DFT results

With PBEsol+U, we obtain for rhombohedral BaCo<sub>2</sub>(PO<sub>4</sub>)<sub>2</sub> [No. 148] a maximum phonon frequency ω<sub>max</sub> at the Gamma point (no NAC) of 1136 cm-1, a position of the strongest IR band of 899 cm-1, a fraction of the total IR intensity in the strongest line of 47 %, an integrated intensity of the strongest infrared band of 4060 km/mol per formula unit and a volume-normalized sum of all IR mode intensities of 55.06 km/mol per Å³. Calculations on FeW2O6 [P-1] with r2SCAN+U yield a magnetic moment per atom of 0.22 μB/atom. With r2SCAN+rVV10, we obtain for monoclinic Tl<sub>2</sub>PdAs<sub>2</sub>Se<sub>5</sub> [No. 15] a volumetric mass density of 6.71 g/cm³, a ΔE vs. competing phases of 45 meV atom⁻¹ and a crystal binding energy relative to isolated atoms of 3.15 eV per atom. Calculations on Li8Al6Ti6TaNb9O50 [P1] with r2SCAN yield a volumetric mass density of 4.15 g/cm³, a ΔE vs. competing phases of 84 meV atom⁻¹ and a crystal binding energy relative to isolated atoms of 6.33 eV per atom.